Calculations on potassium in place of an tantalum atom in amorphous Ta₃₉Al₁₄N₄₇ (site average) with RPBE on r2SCAN geometries (remark: not checked against measurements; a learned potential made the glass; other atoms move most in some hops; some hops don't start from their lowest state; some hops differ from the host atom's; only 2 sites gave a value; sites were chosen for an easy hop of the host's atom) yield an activation energy of the vacancy hop relative to Ta's own (barrier difference less binding) of -0.84 eV.